Sr2Pt8SbP11 [P1] | r2SCAN meta-GGA | average distance from P to its 4 nearest neighbors 2.374 Å
Zn4SbPN6 [No. 8] | DFT (PBEsol) | average distance from P to its 4 nearest neighbors 1.674 Å | average distance from Sb to its 4 nearest neighbors 2.001 Å
LiCuIn4AsPS4 [Pmn21] | r2SCAN meta-GGA | average distance from P to its 4 nearest neighbors 2.539 Å
YScTa2Ir4P4 [No. 6] | HSE06 hybrid DFT | average distance from P to its 4 nearest neighbors 2.588 Å
Be2Si2As3P [Pm] | r2SCAN meta-GGA | average distance from P to its 4 nearest neighbors 2.185 Å | average distance from As to its 4 nearest neighbors 2.334 Å
Fe4As4Sb3P [No. 8] | r2SCAN meta-GGA | average distance from P to its 4 nearest neighbors 2.355 Å | average distance from Sb to its 4 nearest neighbors 2.541 Å
Cs2Mg2Zn6As5P [No. 42] | r2SCAN meta-GGA | average distance from P to its 4 nearest neighbors 2.597 Å
Zn4Si4Bi6SbP [No. 1] | DFT (PBEsol) | average distance from P to its 4 nearest neighbors 2.349 Å
In6NSbP2As2 [No. 8] | r2SCAN meta-GGA | average distance from P to its 4 nearest neighbors 2.595 Å | average distance from Sb to its 4 nearest neighbors 2.779 Å
GaAl3As2PBi [No. 8] | HSE06 hybrid DFT | average distance from P to its 4 nearest neighbors 2.425 Å | average distance from As to its 4 nearest neighbors 2.489 Å
In3AlN2AsP [No. 1] | r2SCAN meta-GGA | average distance from P to its 4 nearest neighbors 2.518 Å
InGa4P2N2Sb [No. 8] | r2SCAN meta-GGA | average distance from P to its 4 nearest neighbors 2.387 Å | average distance from N to its 4 nearest neighbors 2.095 Å
GaAl3As2P2 [No. 6] | r2SCAN meta-GGA | average distance from P to its 4 nearest neighbors 2.378 Å
Ag2Al6As3PTe4 [No. 42] | HSE06 hybrid DFT | average distance from P to its 4 nearest neighbors 2.417 Å
BaHfAsPO8 [Cm] | HSE06 hybrid DFT | average distance from P to its 4 nearest neighbors 1.533 Å | average distance from As to its 4 nearest neighbors 1.682 Å
Ga6As3P2Sb [No. 8] | HSE06 hybrid DFT | average distance from P to its 4 nearest neighbors 2.410 Å | average distance from As to its 4 nearest neighbors 2.456 Å